DFT results

Calculations on the orthorhombic Ca2VO4(010) surface in Pbam (4.6 Å film) with hybrid DFT (HSE06) yield a calculated band gap of 3.12 eV.

Calculations on Si substituting for Al in SrGa2Al in Pnma (1 in 8) with MACE-MPA-0 (machine-learned potential) yield a ΔE_sub of 0.33 eV.